## ordered ZnSe0.8Te0.2 in R3m
PBEsol results
bulk modulus B: 61 GPa

## MgCu2SiOTe3 in Cm
MACE-MPA-0 (machine-learned potential) results
bulk modulus B: 37 GPa

## AlGaInP3 in Cm
PET-OMAD-S+D3(BJ) (machine-learned potential) results
bulk modulus B: 80 GPa

## CaPd7 in Fm-3m
HSE12 results
bulk modulus B: 136 GPa

## InCdBiCl6 in P312
HSE06 results
bulk modulus B: 15 GPa

## ordered InAs0.4Sb0.6 in R3m
PET-OMAD-S (machine-learned potential) results
bulk modulus B: 46 GPa

## MnCuAl in P4/nmm
SevenNet-0 (machine-learned potential) results
bulk modulus B: 181 GPa

## Li3O4P in I-42m
HSE06 results
bulk modulus B: 78 GPa